We ran DFT (r2SCAN) on cubic Laves phase Co2Nb (-3.6% uniaxial strain along [111]) (remark: doubtful) and found that its strain energy per atom is 20.10 meV per atom.

When yttrium oxyiodide (YOI) in R-3m (+2.4% biaxial strain in the (0001) plane, other dimensions held) is calculated with SevenNet-l3i5+D3(BJ) (machine-learned potential), the strain energy per atom is 10.22 meV per atom and the mean in-plane stress σ∥ (positive = tensile) is 2.756 GPa.

We ran PET-OMat-S (machine-learned potential) on a 2D form of MgSnSSe (+0.75% biaxial strain in its plane) and found that its strain energy per atom is 1.142 meV per atom and its mean in-plane 2D stress (positive = tensile) is 0.675 N/m.

We ran DFT (PBEsol) on Sc2Sr2O5 in P4/mmm (-0.75% biaxial strain in the (100) plane) and found that its strain energy per atom is 0.499 meV per atom and its mean in-plane stress σ∥ (positive = tensile) is -0.731 GPa.

We ran PET-OMat-S (machine-learned potential) on Ag2GeSiTe4 in Fmm2 (+2% uniaxial strain along [001], other dimensions held) and found that its strain energy per atom is 1.315 meV per atom and its uniaxial stress (tension positive) is 0.670 GPa.

When C2H18CdN2O12S2 in P-1 (-0.8% biaxial strain in the (001) plane) is calculated with rVV10, the strain energy per atom is 0.289 meV per atom and the mean in-plane stress σ∥ (positive = tensile) is -0.623 GPa.

We ran rev-vdW-DF2 on Zr4S2Se5Te in P3m1 (+1.5% biaxial strain in the (0001) plane, other dimensions held) and found that its strain energy per atom is 3.801 meV per atom and its mean in-plane stress σ∥ (positive = tensile) is 1.719 GPa.

When FeZr2Hf4As2 in Amm2 (-3% uniaxial strain along [010], other dimensions held) is calculated with MACE-MPA-0 (machine-learned potential), the strain energy per atom is 12.81 meV per atom and the uniaxial stress (tension positive) is -7.410 GPa.

When TiCr2Te2Se2 in Cm (-1.5% uniaxial strain along [100]) is calculated with PET-OMat-S (machine-learned potential), the strain energy per atom is 1.069 meV per atom and the uniaxial stress (tension positive) is -1.045 GPa.

We ran DFT (r2SCAN) on In3Ru in P42/mnm (-1.5% biaxial strain in the (110) plane) and found that its strain energy per atom is 5.962 meV per atom and its mean in-plane stress σ∥ (positive = tensile) is -2.818 GPa.

We ran SevenNet-l3i5 (machine-learned potential) on Ni2Au7 in P-31m (-0.5% uniaxial strain along [1-100]) and found that its strain energy per atom is 0.098 meV per atom and its uniaxial stress (tension positive) is -0.378 GPa.

When Ag3NiCo2 in P3m1 (-1% biaxial strain in the (0001) plane) is calculated with EAM (force field), the strain energy per atom is 2.227 meV per atom and the mean in-plane stress σ∥ (positive = tensile) is -2.542 GPa.

We ran MACE-MPA-0 (machine-learned potential) on germanium disulfide (GeS2) in I-42d (+1% biaxial strain in the (100) plane) and found that its strain energy per atom is 0.901 meV per atom and its mean in-plane stress σ∥ (positive = tensile) is 0.564 GPa.

When ZnMgSe2 in P-6m2 (+3% uniaxial strain along [0001]) is calculated with PET-MAD-S 1.6+D3(BJ) (machine-learned potential), the strain energy per atom is 3.654 meV per atom and the uniaxial stress (tension positive) is 1.592 GPa.

When Ti2CoNiSi2 in R3m (+2% biaxial strain in the (0001) plane) is calculated with DFT (PBEsol), the strain energy per atom is 6.603 meV per atom and the mean in-plane stress σ∥ (positive = tensile) is 3.650 GPa.

We ran r2SCAN+D3(BJ) on C2H12F6N6Ti in C2/m (+2.4% biaxial strain in the (001) plane, other dimensions held) and found that its strain energy per atom is 2.778 meV per atom and its mean in-plane stress σ∥ (positive = tensile) is 1.811 GPa.

When rhombohedral sulfur (+0.75% biaxial strain in the (0001) plane) is calculated with PET-OMAD-S+D3(BJ) (machine-learned potential) (remark: doubtful: it relaxed to a cell whose proportions differ from the given one's by over 8%), the strain energy per atom is 0.350 meV per atom and the mean in-plane stress σ∥ (positive = tensile) is 0.380 GPa.

We ran PET-OMat-S (machine-learned potential) on Pd6Se in R-3m (+2% uniaxial strain along [1-100]) and found that its strain energy per atom is 0.052 meV per atom and its uniaxial stress (tension positive) is 0.022 GPa.

We ran MACE-MPA-0 (machine-learned potential) on FeMn2Ba3O9 in P3m1 (+1.5% biaxial strain in the (0001) plane) (remark: doubtful) and found that its strain energy per atom is 4.464 meV per atom and its mean in-plane stress σ∥ (positive = tensile) is 3.534 GPa.

When Pt3O8 in R-3 (+1% biaxial strain in the (0001) plane) is calculated with PET-OMAD-S (machine-learned potential), the strain energy per atom is 1.927 meV per atom and the mean in-plane stress σ∥ (positive = tensile) is 2.804 GPa.

We ran PET-MAD-S 1.6 (machine-learned potential) on Sn6AgNi2 in C2/m (+1.5% biaxial strain in the (001) plane) and found that its strain energy per atom is 2.069 meV per atom and its mean in-plane stress σ∥ (positive = tensile) is 1.010 GPa.

We ran N12 on SnGe2C3Si2 in P1 (-1.2% biaxial strain in the (001) plane) and found that its strain energy per atom is 3.425 meV per atom and its mean in-plane stress σ∥ (positive = tensile) is -3.196 GPa.

We ran PET-OMat-S (machine-learned potential) on InCr6Si in Pm-3 (+2% biaxial strain in the (001) plane, other dimensions held) and found that its strain energy per atom is 12.36 meV per atom and its mean in-plane stress σ∥ (positive = tensile) is 7.289 GPa.

We ran r2SCAN+D3(BJ) on Pt5S8Se2 in P-3m1 (+2% uniaxial strain along [1-100]) and found that its strain energy per atom is 3.728 meV per atom and its uniaxial stress (tension positive) is 3.188 GPa.

We ran PET-MAD-S 1.6 (machine-learned potential) on NbTi2N3 in Immm (-2% biaxial strain in the (010) plane) and found that its strain energy per atom is 16.81 meV per atom and its mean in-plane stress σ∥ (positive = tensile) is -14.30 GPa.

We ran MACE-MPA-0 (machine-learned potential) on iron disilicide (FeSi2) in Fm-3m (+0.5% biaxial strain in the (111) plane) and found that its strain energy per atom is 0.414 meV per atom and its mean in-plane stress σ∥ (positive = tensile) is 1.020 GPa.

We ran PET-MAD-S 1.6 (machine-learned potential) on V2Nb2Ti3N7 in R3m (+2.25% biaxial strain in the (0001) plane, other dimensions held) and found that its strain energy per atom is 16.67 meV per atom and its mean in-plane stress σ∥ (positive = tensile) is 11.86 GPa.

We ran DFT (r2SCAN) on Al5Co4Ru in Cmmm (-2.4% biaxial strain in the (001) plane) (remark: doubtful) and found that its strain energy per atom is 18.20 meV per atom.

When Ga2In2PSb3 in P3m1 (-2.4% biaxial strain in the (0001) plane) is calculated with optPBE-vdW, the strain energy per atom is 10.30 meV per atom and the mean in-plane stress σ∥ (positive = tensile) is -2.244 GPa.

We ran PET-OMAD-S (machine-learned potential) on chalcopyrite zinc tin phosphide (+3% biaxial strain in the (110) plane, other dimensions held) and found that its strain energy per atom is 19.78 meV per atom and its mean in-plane stress σ∥ (positive = tensile) is 4.448 GPa.

We ran DFT (PBEsol) on FeCrSr4O6 in C2/m (-0.8% uniaxial strain along [001]) (remark: doubtful) and found that its strain energy per atom is 0.707 meV per atom and its uniaxial stress (tension positive) is -1.688 GPa.

When ZrNbSi2Bi2 in P4mm (-2.4% uniaxial strain along [001]) is calculated with mBEEF, the strain energy per atom is 5.418 meV per atom and the uniaxial stress (tension positive) is -3.516 GPa.